reaction Ru(tmm)(CO)3(g) + 2 SiH3Cl(g) → RuSi(s) + SiCl2(g) + 2 C2H4(g) + 3 CO(g) + 2 H2(g), tmm: trimethylenemethane by ωB97M-V with measured sublimation enthalpies and rev-vdW-DF2's formation energy of the solid (remark: this method missed its lab check) => reaction enthalpy at 298 K 1.18 eV
the reaction Ni(tmeda)Cl2(g) + 2 SiH4(g) → NiSi(s) + tmeda(g) + SiCl2(g) + 4 H2(g), tmeda: tetramethylethylenediamine by ωB97M-V with measured sublimation enthalpies and rev-vdW-DF2's formation energy of the solid (remark: this method missed its lab check) => reaction enthalpy at 298 K -0.16 eV
reaction MoO2(acac)2(g) + 15/16 (CH3)3CNH2(g) → Mo(s) + 19/8 CH3CCC(CH3)O(g) + 15/16 CH3CN(g) + 29/8 H2O(g), acac: acetylacetonate by ωB97M-V with measured sublimation enthalpies (remark: this method missed its lab check) => reaction enthalpy at 298 K 5.95 eV
reaction ScCp2Cl(g) + 2 [AlCl3]2(g) + 7 H2(g) → Al3Sc(s) + AlCl(g) + 2 CpH(g) + 12 HCl(g) by ωB97M-V with measured sublimation enthalpies and rev-vdW-DF2's formation energy of the solid (remark: this method missed its lab check) => reaction enthalpy at 298 K 18.08 eV
reaction 2 Ru(chd)(CO)3(g) + 3/2 Si2H6(g) → Ru2Si3(s) + 2 C6H6(g) + 6 CO(g) + 13/2 H2(g), chd: 1,3-cyclohexadiene by CCSD(T) with measured sublimation enthalpies and rev-vdW-DF2's formation energy of the solid => reaction enthalpy at 298 K -0.95 eV
the reaction 8/3 Ti(CH3)Cl3(g) + 10/3 Al(CH3)3(g) → TiAl2(s) + 5/3 TiCl4(g) + 4/3 Al(CH3)2Cl(g) + 10 CH3(g) by CCSD(T) with measured sublimation enthalpies and rev-vdW-DF2's formation energy of the solid => reaction enthalpy at 298 K 15.41 eV
reaction RhCp(CO)2(g) + 5/2 N2H4(g) → Rh(s) + 5 HCN(g) + 2 CO(g) + 5 H2(g) by CCSD(T) with measured sublimation enthalpies => reaction enthalpy at 298 K 3.60 eV
reaction Ru(CH2CHCHCH2)(CO)3(g) + 11/2 O2(g) → Ru(s) + 7 CO2(g) + 3 H2(g) by ωB97M(2) with measured sublimation enthalpies (remark: the same calculation in ωB97M-V missed its lab check) => reaction enthalpy at 298 K -23.69 eV
reaction Ni(CH2CHCH2)Cp(g) + 2/3 Si3H8(g) → NiSi2(s) + 4 C2H2(g) + 11/3 H2(g) by CCSD(T) with measured sublimation enthalpies and rev-vdW-DF2's formation energy of the solid => reaction enthalpy at 298 K 5.66 eV
the reaction CoH(PF3)4(g) + 3/2 SiH3Cl(g) → CoSi(s) + 1/2 SiHCl3(g) + 4 PF3(g) + 5/2 H2(g) by ωB97M-V with measured sublimation enthalpies and rev-vdW-DF2's formation energy of the solid (remark: this method missed its lab check) => reaction enthalpy at 298 K -0.64 eV
reaction 5 Al(CH3CH(CH2)CH3)3(g) + TaF5(g) → Ta(s) + 5 Al(CH3CH(CH2)CH3)2F(g) + 5/2 CH3CH(CH3)CH3(g) + 5/2 CH3C(CH2)CH3(g) by ωB97M-V with measured sublimation enthalpies (remark: this method missed its lab check) => reaction enthalpy at 298 K -1.93 eV
reaction Ru(CO)4(g) + 2 [Al(CH3)2Cl]2(g) → RuAl2(s) + 2 Al(CH3)Cl2(g) + 4 CO(g) + 6 CH3(g) by ωB97M(2) with measured sublimation enthalpies and rev-vdW-DF2's formation energy of the solid (remark: the same calculation in ωB97M-V missed its lab check) => reaction enthalpy at 298 K 12.39 eV
reaction Ir(acac)3(g) + 11/6 (CH3)3CNH2(g) → Ir(s) + 6 CH3C(CH2)OH(g) + 5/6 CH3CCH(g) + 11/6 HCN(g), acac: acetylacetonate by ωB97M(2) with measured sublimation enthalpies (remark: the same calculation in ωB97M-V missed its lab check) => reaction enthalpy at 298 K 7.77 eV
MoI₄(g) + 3 SiH₃N(CH₃)₂(g) → MoSi₂(s) + SiI₄(g) + 3 HN(CH₃)₂(g) + 3 H₂(g) by ωB97M(2) with measured sublimation enthalpies and rev-vdW-DF2's formation energy of the solid (remark: the same calculation in ωB97M-V missed its lab check) => reaction enthalpy at 298 K -2.99 eV
reaction Co(acac)3(g) + AlH(CH3)2(g) → CoAl(s) + 11/5 CH2CCHCCH(g) + 6 CO(g) + 48/5 H2(g), acac: acetylacetonate by ωB97M-V with measured sublimation enthalpies and rev-vdW-DF2's formation energy of the solid (remark: this method missed its lab check) => reaction enthalpy at 298 K 14.33 eV
reaction Ta(CH3O)5(g) + 2 SiH3CH3(g) → TaSi2(s) + 5 CO(g) + 19/2 H2(g) + 2 CH4(g) by ωB97M-V with measured sublimation enthalpies and rev-vdW-DF2's formation energy of the solid (remark: this method missed its lab check) => reaction enthalpy at 298 K 6.68 eV
reaction 3 Al(CH3CH(CH2)CH3)3(g) + TaCp(CO)4(g) → Al3Ta(s) + CpH(g) + 4 CH3CH(CH3)CH3(g) + 5 CH3C(CH2)CH3(g) + 4 CO(g) by ωB97M(2) with measured sublimation enthalpies and rev-vdW-DF2's formation energy of the solid (remark: the same calculation in ωB97M-V missed its lab check) => reaction enthalpy at 298 K 2.73 eV
reaction TiBr4(g) + Si2Cl6(g) + 5 H2(g) → TiSi2(s) + 4 HBr(g) + 6 HCl(g) by CCSD(T) with measured sublimation enthalpies and rev-vdW-DF2's formation energy of the solid => reaction enthalpy at 298 K 6.71 eV
reaction Cu(hfac)2(g) + 2 Al(CH3CH(CH2)CH3)3(g) → CuAl2(s) + 3/2 CF3CHCHC(CF3)O(g) + 6 CH3C(CH2)CH3(g) + HCHO(g) + 3/2 CO(g) + 3 HF(g), hfac: hexafluoroacetylacetonate by ωB97M-V with measured sublimation enthalpies and rev-vdW-DF2's formation energy of the solid (remark: this method missed its lab check) => reaction enthalpy at 298 K 3.51 eV
reaction TiBr4(g) + 3/2 SiH3Cl(g) → TiSi(s) + 1/2 SiHCl3(g) + 4 HBr(g) by CCSD(T) with measured sublimation enthalpies and rev-vdW-DF2's formation energy of the solid => reaction enthalpy at 298 K 2.45 eV
reaction NbCl₅(g) + 13/2 SiH₃Cl(g) → NbSi₂(s) + 5/4 SiCl₄(g) + 13/4 SiH₂Cl₂(g) + 13/2 H₂(g) by ωB97M(2) with measured sublimation enthalpies and rev-vdW-DF2's formation energy of the solid (remark: the same calculation in ωB97M-V missed its lab check) => reaction enthalpy at 298 K -3.64 eV
the reaction 5/2 [AlCl3]2(g) + TiF4(g) + 13/2 H2(g) → Al3Ti(s) + 2 AlClF2(g) + 13 HCl(g) by CCSD(T) with measured sublimation enthalpies and rev-vdW-DF2's formation energy of the solid => reaction enthalpy at 298 K 15.08 eV